DFT results

Formula & Space group & Case & experiment & Theory & Remark & Result \\
\hline
tetragonal La$_2$AlCd & P4/mmm & - & - & HSE06 hybrid DFT & - & ΔE$_f$ -0.43 eV per atom \\
NbPd & P4/nmm & - & - & DFT-LDA & - & softest optical mode frequency at q = 0 (negative if unstable) 137.3 cm⁻¹ \\
tetragonal Pt$_5$GaP & P4/mmm & - & - & HSEsol & - & near-Fermi-level density of states (DOS, window half-width ≈ 0.2 eV) 0.104 states/eV per atom \\
tetragonal ordered Rb$_{0.5}$Na$_{0.5}$ZnP & P4mm & - & - & r2SCAN meta-GGA & doubtful: two programs disagree under PBEsol & average high-frequency dielectric constant 7.480; long-wavelength index of refraction (isotropic average) 2.735 \\
lime (CaO) & - & - & electronic permittivity 3.28 (square of refractive index, labelled sodium D line), refractive index 1.838 (free lime in clinker) & DFT (PBEsol) & - & average high-frequency dielectric constant 3.852; long-wavelength index of refraction (isotropic average) 1.963; signed birefringence (n$_ε$ − n$_ω$) 0.000 \\
monoclinic YScSeS & Pm & - & - & r2SCAN meta-GGA & - & average distance from Se to its 6 nearest neighbors 2.812 Å; average distance from S to its 6 nearest neighbors 2.718 Å \\
rhombohedral ordered Sn$_{0.5}$Ge$_{0.2}$Si$_{0.3}$ & R3m & at 3 GPa & - & rev-vdW-DF2 & - & near-Fermi-level density of states (DOS, window half-width ≈ 0.2 eV) 0.178 states/eV per atom \\
tetragonal AgCu$_2$Sn & P4mm & - & - & PET-OMat-S (machine-learned potential) & without LO-TO splitting & top zone-centre optical mode 182 cm⁻¹ \\
FrAgCu2Se2 & C2/m & +2% biaxial strain in the (010) plane & - & HSE06 hybrid DFT & - & calculated band gap 2.58 eV \\
rhombohedral Mn & R-3m & - & - & HSE06 hybrid DFT & doubtful: the cells may differ in a second way, such as a distortion that only some of them made, so their differences needn't come from the stated change & softest optical mode frequency at q = 0 (negative if unstable) 45.74 cm⁻¹ \\
tetragonal Ga$_2$Te$_5$ & I4/m & -1.2% biaxial strain in the (001) plane & - & DFT (PBEsol) & without LO-TO splitting & top zone-centre optical mode 231 cm⁻¹ \\
orthorhombic TiRh$_2$ & Cmmm & - & - & PET-OMat-S (machine-learned potential) & - & softest optical mode frequency at q = 0 (negative if unstable) 95.58 cm⁻¹ \\
orthorhombic ordered PbSe$_{0.6}$Te$_{0.4}$ & Immm & at 4 GPa & - & HSE06 hybrid DFT & - & calculated minimum direct energy gap 0.531 eV \\
N & C2221 & at 3 GPa & - & optB88-vdW & - & V/N 15.0 Å^3/atom \\
trigonal V$_5$WC$_3$ & P3m1 & - & - & r2SCAN+SOC & - & near-Fermi-level density of states (DOS, window half-width ≈ 0.2 eV) 0.521 states/eV per atom \\
Zn3CdHg2Se4Te2 & Cm & - & - & Stillinger-Weber (force field) & - & V/N 26.8 Å^3/atom \\
cubic ordered SrSe$_{0.75}$S$_{0.25}$ & Pm-3m & - & - & DFT (PBEsol) & - & incompressibility 47 GPa \\
hexagonal Y$_3$CuSnS$_7$ & P6$_3$ & +1% biaxial strain in the (0001) plane & unstrained Y3CuSnS7 (hexagonal, P63): a = 9.67 Å, density 4.468 g/cm³ (calculated from X-ray cell) & r2SCAN meta-GGA & - & lattice parameter a 9.834 Å; c 6.183 Å; ρ 4.319 g/cm³; nearest-neighbor distance averaged over all atoms 2.419 Å; minimum distance from Cu to its nearest neighbors 2.219 Å; longest Cu bond length in the first coordination shell 2.219 Å \\
SrCu & Cmcm & - & - & vdW-DF-cx & - & near-Fermi-level density of states (DOS, window half-width ≈ 0.2 eV) 0.541 states/eV per atom; average Fermi velocity 5.631 10⁵ m/s; direction-averaged Drude plasma frequency 4.410 eV; directionally averaged resistivity–mean free path product 15.75 10⁻¹⁶ Ω m² \\
monoclinic Au$_2$Cu & C2/m & - & - & vdW-DF-C09 & doubtful: it relaxed to a cell whose proportions differ from the given one's by over 8% & V/N 15.2 Å^3/atom \\
half-Heusler TiPtGe & F-43m & - & - & PBEsol+DMFT & - & largest long-lived d-shell local moment in the paramagnetic state 0.058 μ_B; largest instantaneous d-shell magnetic moment 1.573 μ_B \\
hexagonal ZrPt$_3$Si$_2$ & P6/mmm & - & - & DFT (PBEsol) & - & near-Fermi-level density of states (DOS, window half-width ≈ 0.2 eV) 0.741 states/eV per atom; G$_{Hill}$ 56.65 GPa; Young's modulus E in the Hill approximation 156.0 GPa; C$_{11}$ 277.6 GPa; C$_{12}$ 167.3 GPa; C$_{13}$ 159.9 GPa \\
rhombohedral Hf$_2$In$_2$N & R-3m & at 8 GPa & - & MS-B86bl & - & near-Fermi-level density of states (DOS, window half-width ≈ 0.2 eV) 0.357 states/eV per atom \\
elpasolite Cs$_2$AgScBr$_6$ & - & - & - & HSE06 hybrid DFT & - & V/N 34.1 Å^3/atom \\
trigonal Ce$_2$N$_2$S & P-3m1 & - & - & r2SCAN meta-GGA & - & softest optical mode frequency at q = 0 (negative if unstable) 118.0 cm⁻¹ \\
tetragonal ordered Cd$_{0.8}$Zn$_{0.2}$Se & I-4m2 & - & - & DFT-LDA & - & ΔE$_f$ -0.55 eV per atom \\
tetragonal Ta$_3$W$_2$Ru & P4/mmm & - & - & vdW-DF-C09 & - & near-Fermi-level density of states (DOS, window half-width ≈ 0.2 eV) 0.567 states/eV per atom \\
monoclinic CO$_2$ & C2 & -3% biaxial strain in the (001) plane, other dimensions held & - & MVS & - & calculated band gap 9.18 eV \\
monoclinic ordered SnS$_{0.25}$Te$_{0.75}$ & C2/m & - & - & r2SCAN meta-GGA & - & ΔE$_f$ -0.28 eV per atom \\
monoclinic MnPt$_2$Ni$_2$ & C2/m & - & - & DFT (PBEsol) & not the ground state & V/N 12.8 Å^3/atom \\
tetragonal BaWSe$_4$ & I4$_1$/amd & -2% biaxial strain in the (001) plane & - & r2SCAN meta-GGA & doubtful & average high-frequency dielectric constant 5.241; long-wavelength index of refraction (isotropic average) 2.289 \\
tetragonal In$_5$AlAs$_6$ & P-4m2 & - & - & DFT (PBEsol) & without LO-TO splitting & top zone-centre optical mode 337 cm⁻¹ \\